Relaxed structures from a DFT study of these cases:
- (1,3-cyclohexadiene)(methylcyclopentadienyl)iridium adsorbed on amorphous SiO2 with 4.1 OH per nm²
- the reaction O-H* + Ir(MeCp)(chd) → O-Ir(MeCp)(chd·H)* (Ir(MeCp)(chd) = (1,3-cyclohexadiene)(methylcyclopentadienyl)iridium) on amorphous SiO2 with 4.1 OH per nm²
- the reaction O-H* + Ir(MeCp)(chd) → O-Ir(chd)* + MeCpH (Ir(MeCp)(chd) = (1,3-cyclohexadiene)(methylcyclopentadienyl)iridium) on amorphous SiO2 with 4.1 OH per nm²
- the reaction Ir(MeCp)(chd) → Ir(MeCp)* + chd (Ir(MeCp)(chd) = (1,3-cyclohexadiene)(methylcyclopentadienyl)iridium) on amorphous SiO2 with 4.1 OH per nm²

They can include metastable forms and reference structures, such as a clean host or a free molecule. Learned potentials proposed many of the starting structures, and made any amorphous part.

A slab (C12H27IrO60Si29), relaxed in r2SCAN+rVV10 with the first 34 atoms held:
129
Lattice="12.0481 0 0 -0.1842 12.0409 0 0 0 32.5" pbc="T T F"
H 6.495 8.504 6
H 1.397 2.37 6.221
H 5.891 4.253 6.189
H 11.44 11.547 6.236
O 0.269 11.59 6.618
O 0.771 2.226 6.933
O 8.161 3.645 7.092
H 10.634 4.226 7.212
Si 6.606 3.958 7.436
Si 6.571 8.685 7.449
Si 0.771 0.764 7.654
O 7.192 10.182 7.744
H 2.94 4.14 7.884
Si 9.444 3.98 8.027
O 5.941 2.668 8.148
O 7.549 7.546 8.092
O 5.076 8.57 8.086
O 2.237 0.405 8.21
O 6.488 5.182 8.481
O 9.145 0.083 8.704
O 11.695 0.874 8.784
O 9.067 5.368 8.81
O 3.884 10.753 8.875
O 9.703 2.679 8.951
Si 7.654 6.183 8.968
Si 7.948 10.878 9
Si 3.326 0.06 9.346
Si 10.2 1.178 9.301
Si 4.285 9.267 9.312
O 8.806 9.659 9.647
O 2.968 8.441 9.835
O 6.863 11.426 10.101
O 5.329 9.28 10.562
O 2.308 11.819 10.685
Si 3.01 4.286 9.327
O 2.983 5.88 9.476
O 4.471 1.164 9.661
Si 5.366 2.515 9.671
O 4.383 3.747 9.989
O 1.8 3.55 10.121
O 7.319 6.414 10.536
Si 2.837 7.023 10.574
O 6.531 2.619 10.81
O 10.357 1.098 10.903
Si 9.196 9.467 11.214
O 1.386 6.822 11.277
O 10.684 9.984 11.5
Si 1.302 3.305 11.645
O 11.731 3.283 11.561
O 4.125 7.027 11.575
O 8.998 7.953 11.711
Si 7.108 11.489 11.705
O 9.044 3.177 11.783
Si 10.455 2.362 11.922
Si 4.96 8.395 11.908
O 7.97 0.858 12.042
Si 7.61 2.431 12.013
Si 7.655 7.075 11.966
Si 2.006 0.275 12.142
O 8.173 10.353 12.1
O 1.939 1.909 12.21
O 0.336 11.766 12.393
O 6.403 7.986 12.49
O 1.725 4.589 12.575
Si 1.183 6.124 12.733
O 5.865 11.329 12.73
Si 11.41 10.564 12.822
O 3.974 9.255 12.851
O 7.943 6.042 13.168
O 2.769 11.621 13.266
O 10.734 1.828 13.415
O 11.741 6.098 13.381
O 0.198 9.303 13.397
O 7.125 2.759 13.521
O 1.972 7.18 13.703
O 10.323 11.218 13.855
Si 3.375 10.274 13.954
Si 1.171 8.447 14.376
Si 5.958 11.28 14.381
Si 10.314 0.685 14.484
H 8.024 10.416 14.516
H 0.571 3.077 14.602
Si 8.266 6.451 14.723
O 9.732 7.171 14.73
O 8.77 0.99 14.842
Si 7.386 1.867 14.882
Si 11.218 6.57 14.872
O 2.283 9.498 14.879
O 7.135 10.261 14.859
O 4.573 10.683 14.94
O 6.242 0.727 14.963
H 7.047 8.322 15.134
C 1.436 3.087 15.248
O 7.14 7.388 15.374
O 0.186 7.719 15.447
H 1.87 0.911 15.538
H 1.923 5.29 15.477
O 8.382 5.099 15.625
C 2.14 1.938 15.723
C 2.122 4.259 15.727
O 11.279 0.702 15.771
H 9.299 4.942 15.924
O 11.083 5.307 15.874
H 7.554 3.715 16.065
H 11.634 1.515 16.161
O 7.263 2.787 16.182
H 11.803 4.832 16.347
H 5.032 4.946 16.443
C 3.23 2.391 16.514
C 3.228 3.821 16.531
H 3.948 1.767 17.025
C 4.248 4.701 17.165
Ir 1.297 3.175 17.432
H 10.507 2.837 17.456
H 3.804 5.637 17.506
H 4.724 4.207 18.012
C 11.29 3.191 18.125
H 10.363 5.13 18.332
H 11.875 1.098 18.69
C 0.014 2.161 18.777
C 10.907 4.413 18.948
H 0.344 5.993 19.05
C 1.295 4.112 19.35
C 1.139 2.685 19.486
C 0.12 5.044 19.543
H 10.216 4.094 19.737
H 2.255 4.51 19.672
H 1.876 2.037 19.944
H -0.013 5.27 20.608

A slab (C12H27IrO60Si29), relaxed in r2SCAN+rVV10 with the first 34 atoms held:
129
Lattice="12.0481 0 0 -0.1842 12.0409 0 0 0 32.5" pbc="T T F"
H 6.495 8.504 6
H 1.397 2.37 6.221
H 5.891 4.253 6.189
H 11.44 11.547 6.236
O 0.269 11.59 6.618
O 0.771 2.226 6.933
O 8.161 3.645 7.092
H 10.634 4.226 7.212
Si 6.606 3.958 7.436
Si 6.571 8.685 7.449
Si 0.771 0.764 7.654
O 7.192 10.182 7.744
H 2.94 4.14 7.884
Si 9.444 3.98 8.027
O 5.941 2.668 8.148
O 7.549 7.546 8.092
O 5.076 8.57 8.086
O 2.237 0.405 8.21
O 6.488 5.182 8.481
O 9.145 0.083 8.704
O 11.695 0.874 8.784
O 9.067 5.368 8.81
O 3.884 10.753 8.875
O 9.703 2.679 8.951
Si 7.654 6.183 8.968
Si 7.948 10.878 9
Si 3.326 0.06 9.346
Si 10.2 1.178 9.301
Si 4.285 9.267 9.312
O 8.806 9.659 9.647
O 2.968 8.441 9.835
O 6.863 11.426 10.101
O 5.329 9.28 10.562
O 2.308 11.819 10.685
Si 3.012 4.296 9.329
O 3.02 5.892 9.458
O 4.473 1.162 9.661
Si 5.364 2.515 9.669
O 4.378 3.743 9.99
O 1.796 3.6 10.145
O 7.321 6.419 10.537
Si 2.852 7.02 10.57
O 6.529 2.629 10.808
O 10.351 1.097 10.903
Si 9.194 9.472 11.215
O 1.407 6.794 11.271
O 10.682 9.993 11.496
O 11.725 3.282 11.554
O 4.133 7.031 11.58
Si 1.293 3.316 11.662
O 8.996 7.96 11.717
Si 7.106 11.492 11.704
O 9.043 3.18 11.788
Si 10.454 2.362 11.921
Si 4.958 8.404 11.912
O 7.963 0.864 12.029
Si 7.607 2.437 12.008
Si 7.651 7.081 11.968
Si 2.006 0.284 12.136
O 8.178 10.363 12.104
O 1.943 1.914 12.189
O 0.332 11.781 12.375
O 6.403 7.998 12.493
O 1.693 4.579 12.628
Si 1.181 6.125 12.736
O 5.864 11.329 12.728
O 3.966 9.264 12.849
Si 11.428 10.566 12.808
O 7.934 6.051 13.175
O 11.713 6.16 13.325
O 2.762 11.632 13.27
O 10.734 1.82 13.41
O 0.235 9.309 13.355
O 7.117 2.756 13.518
O 1.971 7.174 13.709
O 10.368 11.207 13.88
Si 3.366 10.283 13.957
H 4.288 5.805 14.2
H 4.04 2.424 14.255
Si 1.175 8.449 14.364
Si 5.95 11.279 14.38
Si 10.302 0.685 14.468
H 8.003 10.395 14.467
Si 8.243 6.463 14.732
O 9.706 7.191 14.748
O 8.741 0.923 14.787
H 5.477 4.672 14.843
Si 11.198 6.601 14.823
Si 7.39 1.849 14.868
C 3.33 2.918 14.902
O 2.28 9.501 14.883
O 7.13 10.261 14.856
O 4.568 10.684 14.94
O 6.229 0.729 14.957
C 4.553 5.205 15.076
H 7.034 8.34 15.143
H 1.747 1.358 15.203
C 2.124 2.349 15.405
C 3.462 4.244 15.408
O 7.117 7.403 15.376
O 0.152 7.753 15.417
O 8.363 5.112 15.634
O 11.234 0.92 15.77
H 11.868 4.679 15.805
O 11.12 5.297 15.792
H 9.28 4.925 15.901
H 4.752 5.892 15.898
H 7.577 3.701 16.06
O 7.343 2.757 16.177
C 1.466 3.328 16.224
C 2.329 4.49 16.25
H 11.154 0.329 16.521
H 0.544 3.171 16.767
H 2.143 5.408 16.791
Ir 3.351 2.784 17.171
H 5.629 1.143 17.435
H 3.375 0.035 17.653
C 4.834 1.558 18.039
C 3.546 0.943 18.229
H 5.781 3.508 18.42
C 4.915 2.878 18.584
C 3.687 3.305 19.207
H 3.625 4.363 19.449
H 1.841 0.662 19.489
C 2.883 0.974 19.592
C 2.97 2.388 20.179
H 3.362 0.24 20.252
H 1.972 2.787 20.372
H 3.495 2.386 21.142

A slab (C12H27IrO60Si29), relaxed in r2SCAN+rVV10 with the first 34 atoms held:
129
Lattice="12.0481 0 0 -0.1842 12.0409 0 0 0 32.5" pbc="T T F"
H 6.495 8.504 6
H 1.397 2.37 6.221
H 5.891 4.253 6.189
H 11.44 11.547 6.236
O 0.269 11.59 6.618
O 0.771 2.226 6.933
O 8.161 3.645 7.092
H 10.634 4.226 7.212
Si 6.606 3.958 7.436
Si 6.571 8.685 7.449
Si 0.771 0.764 7.654
O 7.192 10.182 7.744
H 2.94 4.14 7.884
Si 9.444 3.98 8.027
O 5.941 2.668 8.148
O 7.549 7.546 8.092
O 5.076 8.57 8.086
O 2.237 0.405 8.21
O 6.488 5.182 8.481
O 9.145 0.083 8.704
O 11.695 0.874 8.784
O 9.067 5.368 8.81
O 3.884 10.753 8.875
O 9.703 2.679 8.951
Si 7.654 6.183 8.968
Si 7.948 10.878 9
Si 3.326 0.06 9.346
Si 10.2 1.178 9.301
Si 4.285 9.267 9.312
O 8.806 9.659 9.647
O 2.968 8.441 9.835
O 6.863 11.426 10.101
O 5.329 9.28 10.562
O 2.308 11.819 10.685
Si 3.012 4.286 9.327
O 2.988 5.88 9.473
O 4.471 1.164 9.661
Si 5.367 2.514 9.671
O 4.384 3.747 9.989
O 1.801 3.554 10.123
O 7.318 6.415 10.535
Si 2.839 7.023 10.573
O 6.53 2.617 10.812
O 10.355 1.097 10.903
Si 9.195 9.466 11.214
O 1.387 6.819 11.273
O 10.683 9.984 11.501
Si 1.3 3.305 11.644
O 11.73 3.282 11.556
O 4.125 7.027 11.575
O 8.998 7.953 11.711
Si 7.107 11.488 11.706
O 9.043 3.177 11.782
Si 10.454 2.362 11.92
Si 4.96 8.396 11.908
O 7.969 0.857 12.046
Si 7.609 2.43 12.014
Si 7.654 7.075 11.965
Si 2.005 0.275 12.141
O 8.172 10.352 12.1
O 1.938 1.909 12.21
O 0.334 11.767 12.39
O 6.403 7.987 12.491
O 1.719 4.588 12.579
Si 1.18 6.125 12.73
O 5.864 11.327 12.728
Si 11.409 10.566 12.823
O 3.973 9.255 12.851
O 7.941 6.041 13.167
O 2.766 11.62 13.267
O 10.735 1.83 13.413
O 11.735 6.105 13.372
O 0.197 9.306 13.399
O 7.127 2.759 13.523
O 1.969 7.18 13.701
O 10.322 11.221 13.855
Si 3.373 10.274 13.954
Si 1.169 8.447 14.376
Si 5.958 11.277 14.379
Si 10.317 0.688 14.485
H 8.022 10.406 14.509
H 0.608 3.04 14.605
Si 8.264 6.446 14.722
O 9.728 7.17 14.73
O 8.776 0.999 14.851
Si 7.386 1.867 14.885
Si 11.215 6.57 14.866
O 2.283 9.496 14.88
O 7.134 10.257 14.857
O 4.572 10.684 14.939
O 6.247 0.724 14.961
H 7.041 8.313 15.136
C 1.46 3.071 15.267
O 7.135 7.379 15.377
O 0.184 7.717 15.445
H 1.92 5.281 15.46
H 1.908 0.904 15.609
O 8.383 5.094 15.623
C 2.125 4.258 15.735
O 11.292 0.704 15.765
C 2.166 1.938 15.778
H 9.302 4.932 15.912
O 11.084 5.3 15.859
H 7.549 3.714 16.071
H 11.632 1.52 16.16
O 7.254 2.787 16.185
H 11.803 4.828 16.339
H 5.019 4.98 16.496
C 3.236 2.418 16.581
C 3.219 3.847 16.569
H 3.949 1.811 17.117
C 4.219 4.75 17.205
Ir 1.28 3.2 17.448
H 10.496 2.777 17.452
H 3.762 5.692 17.509
C 11.262 3.174 18.116
H 4.676 4.282 18.076
H 10.262 5.084 18.268
H 11.905 1.119 18.75
C 0.01 2.19 18.807
C 10.832 4.404 18.903
H 0.217 6.034 18.951
C 1.224 4.196 19.334
C 1.108 2.77 19.515
C 0.018 5.099 19.481
H 10.153 4.082 19.7
H 2.166 4.633 19.655
H 1.857 2.16 20.005
H 11.918 5.363 20.535

A slab (C12H27IrO60Si29), relaxed in r2SCAN+rVV10 with the first 34 atoms held:
129
Lattice="12.0481 0 0 -0.1842 12.0409 0 0 0 32.5" pbc="T T F"
H 6.495 8.504 6
H 1.397 2.37 6.221
H 5.891 4.253 6.189
H 11.44 11.547 6.236
O 0.269 11.59 6.618
O 0.771 2.226 6.933
O 8.161 3.645 7.092
H 10.634 4.226 7.212
Si 6.606 3.958 7.436
Si 6.571 8.685 7.449
Si 0.771 0.764 7.654
O 7.192 10.182 7.744
H 2.94 4.14 7.884
Si 9.444 3.98 8.027
O 5.941 2.668 8.148
O 7.549 7.546 8.092
O 5.076 8.57 8.086
O 2.237 0.405 8.21
O 6.488 5.182 8.481
O 9.145 0.083 8.704
O 11.695 0.874 8.784
O 9.067 5.368 8.81
O 3.884 10.753 8.875
O 9.703 2.679 8.951
Si 7.654 6.183 8.968
Si 7.948 10.878 9
Si 3.326 0.06 9.346
Si 10.2 1.178 9.301
Si 4.285 9.267 9.312
O 8.806 9.659 9.647
O 2.968 8.441 9.835
O 6.863 11.426 10.101
O 5.329 9.28 10.562
O 2.308 11.819 10.685
Si 3.011 4.294 9.329
O 2.994 5.888 9.475
O 4.47 1.166 9.662
Si 5.365 2.517 9.67
O 4.38 3.748 9.989
O 1.799 3.579 10.138
O 7.323 6.421 10.536
Si 2.84 7.025 10.58
O 6.526 2.628 10.813
O 10.352 1.092 10.902
Si 9.199 9.473 11.213
O 1.391 6.81 11.285
O 10.688 10.002 11.479
O 11.728 3.273 11.554
O 4.125 7.031 11.585
Si 1.295 3.314 11.655
O 9.003 7.961 11.717
Si 7.11 11.488 11.706
O 9.045 3.178 11.777
Si 10.452 2.356 11.92
Si 4.96 8.401 11.912
O 7.965 0.862 12.03
Si 7.611 2.434 12.009
Si 7.659 7.08 11.968
Si 2.017 0.293 12.139
O 8.184 10.361 12.102
O 1.958 1.928 12.216
O 0.339 11.803 12.373
O 6.404 7.988 12.494
O 1.688 4.589 12.613
Si 1.17 6.135 12.75
O 5.872 11.32 12.733
O 3.968 9.267 12.844
Si 11.431 10.582 12.789
O 7.95 6.037 13.163
O 0.255 9.327 13.318
O 2.777 11.645 13.267
O 10.726 1.818 13.41
O 11.725 6.131 13.392
O 7.137 2.756 13.522
O 1.967 7.186 13.717
H 4.153 3.033 13.854
O 10.368 11.218 13.856
Si 3.379 10.293 13.95
H 3.725 4.712 14.193
Si 1.181 8.482 14.349
Si 5.961 11.275 14.386
Si 10.295 0.682 14.479
C 4.066 3.783 14.647
H 8.03 10.426 14.57
Si 8.272 6.419 14.723
O 8.738 0.926 14.806
O 9.72 7.167 14.754
Si 7.384 1.846 14.875
H 1.085 3.707 14.896
Si 11.225 6.623 14.884
O 2.284 9.526 14.874
O 7.132 10.255 14.876
O 4.579 10.675 14.94
O 6.219 0.731 14.951
H 5.059 3.947 15.064
H 7.031 8.265 15.165
O 7.131 7.327 15.388
O 0.148 7.827 15.413
O 8.43 5.049 15.592
C 1.699 3.341 15.705
C 3.136 3.31 15.714
H 0.008 1.025 15.846
O 11.111 0.843 15.857
O 11.21 5.397 15.949
H 9.316 4.932 15.974
H 7.592 3.678 16.074
H 3.12 6.88 16.091
O 7.281 2.757 16.182
H -0.003 5.134 16.383
C 1.227 2.749 16.923
C 3.544 2.682 16.928
C 3.155 6.536 17.123
H 4.569 2.491 17.209
H 0.196 2.643 17.225
H 5.289 6.595 17.207
Ir 2.482 4.536 17.462
H 0.986 6.991 17.467
C 2.367 2.352 17.685
C 1.901 6.547 17.835
C 4.446 6.851 17.85
H 4.512 7.932 18.026
H 2.348 1.866 18.648
C 1.949 5.817 19.064
H 5.364 5.401 19.184
C 4.499 6.068 19.167
C 3.24 5.239 19.324
H 1.064 5.643 19.664
H 4.605 6.738 20.028
H 3.272 4.5 20.121

A slab (C12H27IrO60Si29), relaxed in r2SCAN+rVV10 with the first 34 atoms held:
129
Lattice="12.0481 0 0 -0.1842 12.0409 0 0 0 32.5" pbc="T T F"
H 6.495 8.504 6
H 1.397 2.37 6.221
H 5.891 4.253 6.189
H 11.44 11.547 6.236
O 0.269 11.59 6.618
O 0.771 2.226 6.933
O 8.161 3.645 7.092
H 10.634 4.226 7.212
Si 6.606 3.958 7.436
Si 6.571 8.685 7.449
Si 0.771 0.764 7.654
O 7.192 10.182 7.744
H 2.94 4.14 7.884
Si 9.444 3.98 8.027
O 5.941 2.668 8.148
O 7.549 7.546 8.092
O 5.076 8.57 8.086
O 2.237 0.405 8.21
O 6.488 5.182 8.481
O 9.145 0.083 8.704
O 11.695 0.874 8.784
O 9.067 5.368 8.81
O 3.884 10.753 8.875
O 9.703 2.679 8.951
Si 7.654 6.183 8.968
Si 7.948 10.878 9
Si 3.326 0.06 9.346
Si 10.2 1.178 9.301
Si 4.285 9.267 9.312
O 8.806 9.659 9.647
O 2.968 8.441 9.835
O 6.863 11.426 10.101
O 5.329 9.28 10.562
O 2.308 11.819 10.685
Si 3.018 4.293 9.33
O 3.009 5.888 9.464
O 4.471 1.165 9.662
Si 5.368 2.514 9.67
O 4.387 3.748 9.989
O 1.811 3.581 10.15
O 7.314 6.416 10.535
Si 2.851 7.02 10.573
O 6.533 2.623 10.809
O 10.354 1.093 10.902
Si 9.199 9.465 11.213
O 1.407 6.79 11.28
O 11.732 3.277 11.55
O 10.692 9.97 11.494
O 4.133 7.031 11.579
Si 1.3 3.306 11.663
O 8.996 7.952 11.708
Si 7.112 11.488 11.705
O 9.05 3.178 11.777
Si 10.458 2.358 11.918
Si 4.96 8.403 11.912
O 7.968 0.861 12.036
Si 7.615 2.434 12.008
Si 7.649 7.08 11.963
Si 2.007 0.273 12.143
O 8.184 10.359 12.099
O 1.94 1.908 12.22
O 0.336 11.762 12.375
O 6.407 8.002 12.489
O 1.699 4.569 12.635
Si 1.181 6.116 12.743
O 5.87 11.324 12.729
Si 11.427 10.551 12.81
O 3.97 9.259 12.854
O 7.924 6.048 13.169
O 11.719 6.134 13.347
O 2.763 11.621 13.274
O 10.741 1.82 13.407
O 0.228 9.296 13.375
O 7.142 2.762 13.521
O 1.972 7.161 13.72
O 10.35 11.199 13.856
Si 3.371 10.276 13.962
Si 1.176 8.439 14.377
Si 5.96 11.282 14.379
Si 10.328 0.668 14.469
H 8.03 10.436 14.548
Si 8.235 6.48 14.72
O 9.704 7.199 14.713
O 8.775 0.945 14.809
H 1.034 2.784 14.778
Si 11.188 6.592 14.835
Si 7.416 1.855 14.868
O 2.288 9.488 14.889
O 7.135 10.265 14.866
O 4.575 10.691 14.94
O 6.254 0.734 14.952
H 7.036 8.365 15.122
O 7.115 7.428 15.361
O 0.163 7.725 15.434
C 1.687 2.891 15.637
O 8.346 5.142 15.642
H 1.812 5.105 15.653
O 11.274 0.713 15.768
O 11.036 5.31 15.815
H 9.273 4.966 15.895
H 7.574 3.72 16.037
H 4.212 1.416 16.129
C 2.097 4.172 16.128
H 11.539 1.552 16.18
O 7.367 2.772 16.175
H 1.676 0.84 16.264
H 11.752 4.808 16.262
C 2.133 1.804 16.468
C 3.567 1.746 16.949
H 4.874 3.493 16.945
C 2.853 4.095 17.35
H 9.938 2.92 17.501
C 3.998 3.115 17.482
Ir 0.944 3.174 17.613
H 3.647 0.982 17.726
H 2.989 5.04 17.872
C 10.777 3.02 18.176
H 11.386 0.896 18.52
H 4.289 3.049 18.533
H 10.937 5.23 18.5
C 11.538 1.943 18.728
C 11.294 4.235 18.715
C 0.457 2.493 19.634
C 0.319 3.921 19.607
H 1.168 5.86 19.931
H 1.156 1.937 20.239
C 1.088 4.895 20.433
H 2.095 4.529 20.634
H 0.589 5.056 21.392

A slab (C12H27IrO60Si29), relaxed in r2SCAN+rVV10 with the first 34 atoms held:
129
Lattice="12.0481 0 0 -0.1842 12.0409 0 0 0 32.5" pbc="T T F"
H 6.495 8.504 6
H 1.397 2.37 6.221
H 5.891 4.253 6.189
H 11.44 11.547 6.236
O 0.269 11.59 6.618
O 0.771 2.226 6.933
O 8.161 3.645 7.092
H 10.634 4.226 7.212
Si 6.606 3.958 7.436
Si 6.571 8.685 7.449
Si 0.771 0.764 7.654
O 7.192 10.182 7.744
H 2.94 4.14 7.884
Si 9.444 3.98 8.027
O 5.941 2.668 8.148
O 7.549 7.546 8.092
O 5.076 8.57 8.086
O 2.237 0.405 8.21
O 6.488 5.182 8.481
O 9.145 0.083 8.704
O 11.695 0.874 8.784
O 9.067 5.368 8.81
O 3.884 10.753 8.875
O 9.703 2.679 8.951
Si 7.654 6.183 8.968
Si 7.948 10.878 9
Si 3.326 0.06 9.346
Si 10.2 1.178 9.301
Si 4.285 9.267 9.312
O 8.806 9.659 9.647
O 2.968 8.441 9.835
O 6.863 11.426 10.101
O 5.329 9.28 10.562
O 2.308 11.819 10.685
Si 3.009 4.29 9.331
O 2.994 5.885 9.475
O 4.472 1.165 9.662
Si 5.365 2.517 9.669
O 4.381 3.748 9.988
O 1.802 3.57 10.143
O 7.317 6.417 10.536
Si 2.845 7.024 10.579
O 6.532 2.632 10.806
O 10.357 1.095 10.902
Si 9.197 9.467 11.214
O 1.404 6.809 11.294
O 10.69 9.976 11.489
O 11.732 3.274 11.563
O 4.132 7.032 11.581
Si 1.299 3.309 11.664
O 8.995 7.955 11.713
Si 7.112 11.493 11.703
O 9.052 3.178 11.789
Si 10.458 2.355 11.925
Si 4.96 8.404 11.912
O 7.975 0.865 12.014
Si 7.614 2.435 12.002
Si 7.65 7.079 11.966
Si 2.009 0.28 12.141
O 8.184 10.363 12.103
O 1.951 1.914 12.221
O 0.334 11.777 12.364
O 6.405 7.999 12.491
O 1.708 4.58 12.615
O 5.874 11.34 12.734
Si 1.187 6.122 12.754
Si 11.444 10.55 12.796
O 3.974 9.266 12.853
O 7.927 6.046 13.171
O 0.268 9.302 13.336
O 2.764 11.627 13.271
O 10.737 1.802 13.411
O 11.727 6.145 13.359
O 7.126 2.744 13.514
O 1.985 7.161 13.733
O 10.379 11.179 13.87
Si 3.373 10.283 13.961
H 4.283 5.748 14.425
Si 1.191 8.448 14.368
Si 5.956 11.288 14.386
Si 10.303 0.655 14.456
H 8.005 10.395 14.469
H 2.674 2.772 14.595
H 5.062 4.179 14.654
Si 8.247 6.471 14.723
O 9.707 7.205 14.718
O 8.738 0.885 14.761
Si 11.198 6.619 14.844
Si 7.407 1.838 14.862
O 2.293 9.499 14.89
O 7.132 10.263 14.859
O 4.574 10.691 14.943
O 6.229 0.736 14.974
H 7.035 8.348 15.137
C 4.543 4.989 15.171
C 2.485 3.414 15.441
O 7.121 7.41 15.368
O 0.152 7.78 15.421
O 8.374 5.127 15.633
O 11.222 0.877 15.77
C 3.316 4.494 15.86
H 9.286 4.966 15.937
H 5.233 5.45 15.877
O 11.096 5.357 15.856
H 7.623 3.706 16.026
O 7.409 2.758 16.162
H 11.903 4.91 16.166
H 0.585 2.573 16.277
C 1.378 3.303 16.341
H 11.199 0.227 16.474
H 4.497 0.528 17.028
C 2.725 5.052 17.036
C 1.501 4.35 17.332
Ir 3.151 2.955 17.564
H 3.119 5.889 17.593
C 4.169 1.129 17.866
H 5.911 2.471 17.942
H 2.159 0.383 17.967
H 0.82 4.558 18.143
C 4.955 2.211 18.376
C 2.861 1.049 18.467
C 4.261 2.984 19.377
H 4.726 3.931 19.64
C 2.708 1.125 19.973
H 1.653 1.267 20.217
H 3.006 0.171 20.425
C 3.55 2.285 20.519
H 2.919 3.008 21.04
H 4.286 1.93 21.251

A slab (H12O60Si29), relaxed in r2SCAN+rVV10 with the first 34 atoms held:
101
Lattice="12.0481 0 0 -0.1842 12.0409 0 0 0 32.5" pbc="T T F"
H 6.495 8.504 6
H 1.397 2.37 6.221
H 5.891 4.253 6.189
H 11.44 11.547 6.236
O 0.269 11.591 6.618
O 0.771 2.226 6.933
O 8.161 3.645 7.092
H 10.633 4.226 7.212
Si 6.606 3.958 7.436
Si 6.571 8.685 7.449
Si 0.771 0.764 7.654
O 7.192 10.182 7.744
H 2.94 4.14 7.884
Si 9.444 3.98 8.027
O 5.941 2.668 8.148
O 7.549 7.546 8.092
O 5.076 8.57 8.086
O 2.237 0.405 8.21
O 6.488 5.182 8.481
O 9.145 0.083 8.704
O 11.695 0.874 8.784
O 9.067 5.368 8.81
O 3.884 10.753 8.875
O 9.703 2.679 8.951
Si 7.654 6.183 8.968
Si 7.948 10.878 9.001
Si 3.326 0.06 9.347
Si 10.2 1.178 9.301
Si 4.285 9.267 9.312
O 8.806 9.659 9.647
O 2.968 8.441 9.835
O 6.863 11.426 10.101
O 5.329 9.28 10.562
O 2.308 11.819 10.685
Si 3.012 4.298 9.331
O 3.005 5.894 9.466
O 4.471 1.166 9.661
Si 5.363 2.518 9.667
O 4.385 3.752 9.985
O 1.809 3.59 10.156
O 7.33 6.403 10.545
Si 2.842 7.023 10.579
O 6.531 2.636 10.802
O 10.359 1.095 10.9
Si 9.195 9.474 11.217
O 1.403 6.792 11.292
O 10.686 9.985 11.497
O 11.736 3.279 11.552
O 4.128 7.034 11.582
Si 1.304 3.315 11.674
O 8.996 7.961 11.718
Si 7.113 11.501 11.703
O 9.056 3.193 11.755
Si 10.46 2.366 11.908
Si 4.957 8.405 11.911
O 7.981 0.873 12.005
Si 7.625 2.444 11.985
Si 7.653 7.084 11.968
Si 2.01 0.286 12.139
O 8.179 10.367 12.104
O 1.953 1.917 12.217
O 0.333 11.786 12.359
O 6.405 8 12.482
O 1.695 4.575 12.645
O 5.872 11.37 12.735
Si 1.175 6.121 12.761
Si 11.45 10.557 12.799
O 3.983 9.272 12.857
O 7.925 6.084 13.216
O 0.274 9.309 13.334
O 2.76 11.626 13.268
O 10.714 1.825 13.4
O 11.713 6.159 13.362
O 7.169 2.764 13.505
O 1.98 7.165 13.727
O 10.401 11.193 13.886
Si 3.372 10.287 13.96
Si 1.189 8.449 14.369
Si 5.941 11.338 14.386
Si 10.322 0.674 14.453
H 8.031 10.581 14.586
O 8.742 0.852 14.75
Si 8.206 6.615 14.736
Si 7.44 1.845 14.843
O 9.717 7.202 14.752
Si 11.209 6.601 14.871
O 2.297 9.498 14.89
O 7.142 10.347 14.878
O 4.573 10.713 14.939
O 6.224 0.789 14.968
H 7.113 8.602 15.117
O 7.149 7.652 15.335
O 0.153 7.782 15.423
O 11.239 0.952 15.753
O 8.136 5.334 15.773
H 7.707 3.724 15.935
O 11.295 5.359 15.896
H 10.513 4.821 16.04
O 7.524 2.785 16.129
H 11.232 0.337 16.486
H 7.777 5.615 16.622
